underdense amorphous InGaZnO4 of density 5.24 g/cm³, O atom (bonded to 1 In, 1 Ga and 2 Zn; to 1 In, 1 Ga and 1 Zn without the defect; 3.48 Å from the defect) at interstitial H (charge -1; as a hydroxyl; nearest metals Zn at 2.7 Å, In at 2.7 Å, Ga at 3.0 Å, Ga at 3.1 Å and In at 3.2 Å); r²SCAN (remark: such values missed their lab check; a learned potential made the glass; metals trap two of the electrons, and in HSE06 such forms are almost never as stable as charge +1; includes a lasting rearrangement of the glass); quadrupole coupling C_Q of ¹⁷O: 3.21 MHz; field-gradient asymmetry η: 0.44